Calculated properties

r2SCAN predicts that the (001) surface of Ba3In2O6 (space group I4/mmm) (remark: with the H2O split) has a H₂O adsorption energy at a metal or metalloid cation site of -1.28 eV and an adsorption energy difference (CO minus H₂O) at a metal or metalloid cation site of 1.03 eV.

r2SCAN+rVV10 predicts that rhombohedral BiSbTeSe₂ (0001) (space group R3m) has a surface energy σ of 0.18 J/m2.

r2SCAN predicts that Gaᵢ in orthorhombic Lu₂ZrO₅ (space group Cmcm) has a binding energy of a single interstitial Ga atom of -2.92 eV, an effective volume of one added gallium atom of 5.7 Å^3 and a difference in total cell magnetic moment (with minus without one interstitial Ga atom) of 1 μ_B.

r2SCAN gives Sr2RhCu2 (space group Immm) a B0 of 55 GPa.

r2SCAN+rVV10 predicts that Cᵢ in rhombohedral CuGeAsTe (space group R3m) (remark: with the framework broken) has a binding energy of a single interstitial C atom of -3.01 eV.

r2SCAN predicts that trigonal Ba₇MgTa₃₂O₈₈ (space group P312) has a computed bandgap energy of 3.93 eV.

r2SCAN gives orthorhombic ZrCu₅B₂ (space group Immm) a shear modulus μ of 88 GPa and a Young's modulus of 228 GPa.

r2SCAN, against HSE06's band edges predicts that Naᵢ in triclinic Hf₃ZrO₈ (space group P1̄) has a donor level below the CBM of 0.65 eV and a distance of the deepest charge transition level from the closer band edge of 0.65 eV.